compound	space group	system	method	result
aluminum telluride AlTe	Fm-3m	-	HSE06+D3(BJ)	density of states within about 0.2 eV of the Fermi level 0.386 states/eV per atom; mean Fermi velocity 11.13 10⁵ m/s
Ta-Ni-Ag compound TaNi2Ag	P4/mmm	in the VNi2Ag lattice	HSE06	calculated band gap 0.00 eV